TiV2N (P4/nmm, No. 129), (001) surface plane by RPBE (remark: on (001), N next to Ti, H to N) -> energy of NH3's fragments side by side in RPBE 0.44 eV
cubic perovskite SrFeO3 (Pm-3m), (100) surface by RPBE (remark: on the FeO2 side of (100), N next to Fe, H to O) -> energy of NH3's fragments side by side in RPBE -0.18 eV
DyCuSi (P63/mmc), (10-12) surface by RPBE (remark: on (10−12), N next to Cu and Dy, H to Dy and Si) -> energy of NH3's fragments side by side in RPBE -0.63 eV
HfZrO (P2_1/c, No. 14), (011) surface plane by RPBE (remark: on (011), next to Hf and Zr) -> energy of NH3's fragments side by side in RPBE -2.10 eV